Calculated properties

WC run on (100)-oriented InAg5Au4 surface (space group C2/m, #12), 7.2-Å-thick slab (remark: doubtful) finished: mean density of states in a window of roughly ±0.2 eV centred on EF = 0.238 states/eV per atom
HSE06 run on (100)-oriented GaIr2LaGe surface (space group P4/nmm, #129), 12.6-Å-thick slab finished: mean density of states in a window of roughly ±0.2 eV centred on EF = 0.404 states/eV per atom
r2SCAN+rVV10 run on (110)-oriented YCa4Se5 surface (space group I4/m, #87), 13.0-Å-thick slab finished: mean density of states in a window of roughly ±0.2 eV centred on EF = 0.257 states/eV per atom
HSE06 run on K3WS4 (space group I-43m), (001) surface, 11.4 Å film (remark: doubtful) finished: mean density of states in a window of roughly ±0.2 eV centred on EF = 0.559 states/eV per atom
PBEsol run on AlGa2Ni4Y (space group R-3m, #166) finished: mean density of states in a window of roughly ±0.2 eV centred on EF = 0.484 states/eV per atom, modulus of rigidity (Hill average) = 55.49 GPa, polycrystalline Young's modulus (Hill) = 145.7 GPa, stiffness matrix element C11 = 240.6 GPa, stiffness matrix element C12 = 115.9 GPa, stiffness matrix element C13 = 85.59 GPa
LDA run on Ca4IrZn (space group C2/c), (001) surface, 5.5 Å film finished: mean density of states in a window of roughly ±0.2 eV centred on EF = 0.687 states/eV per atom
r2SCAN+rVV10+SOC run on (10-10)-oriented Sn6MgBa2 surface (space group P-3m1, #164), 18.0-Å-thick slab (remark: doubtful) finished: mean density of states in a window of roughly ±0.2 eV centred on EF = 0.289 states/eV per atom
r2SCAN+SOC run on WV2Si2 (space group P4/mbm, #127) finished: mean density of states in a window of roughly ±0.2 eV centred on EF = 0.708 states/eV per atom